compound	space group	theory	remark	calculated energy gap [eV]	measured
CsLi<sub>3</sub>Te<sub>2</sub>	No. 129	an optimally tuned hybrid with spin-orbit coupling	-	3.68	-
KBaHgBi	F-43m	r2SCAN	-	0.96	-
magnesium selenide	No. 136	GW (G0W0@HSE06)	-	4.78	MgSe (zinc blende, F-43m): band gap 4.05 eV (300 K)
LiYTi2O6	R3	HSE06	-	5.39	-
Cs<sub>2</sub>TeAt<sub>4</sub>I<sub>2</sub>	No. 139	r2SCAN+rVV10	-	0.79	-
Rb<sub>2</sub>(OH)<sub>2</sub>·H<sub>2</sub>O	No. 8	HSE06	-	5.18	-
jacutingaite HgPt<sub>2</sub>Se<sub>3</sub>	-	HSE06+D3	-	0.00	-
LiTi<sub>2</sub>Tc	No. 225	r2SCAN	-	0.00	-
germanium disulphide	No. 137	DD-r2SCANH with spin-orbit coupling	-	2.89	GeS2 (amorphous): optical gap 3.2 eV (298 K, approximate)
NdPbSb<sub>2</sub>	No. 59	r2SCAN+rVV10	4f levels left out	0.00	-
Li2MgSiSe4	Pmn21	QSGW	-	5.06	-
CsMoCl<sub>3</sub>	No. 187	r2SCAN+rVV10	-	0.82	-